Simulation summary

With rev-vdW-DF2//r2SCAN+rVV10, we obtain for the reaction Ru(tmm)(CO)3 → RuC7H6O3* (in which the surface's O-H bond parts; Ru(tmm)(CO)3 = tricarbonyl(trimethylenemethane)ruthenium) at a full inhibitor layer of (dimethylamino)trimethylsilane (bound by SiMe3(NMe2) + H* → SiC3H9* + C2H7N; 3.1 per nm²) on OH-terminated monoclinic HfO<sub>2</sub>(-111) (2.3 terminal and 2.3 bridging OH nm⁻²) (1.31 nm² cell) (remark: not checked against measurements; other bonds change too) an E(adsorbed products) − E(separated reactants) of 3.02 eV.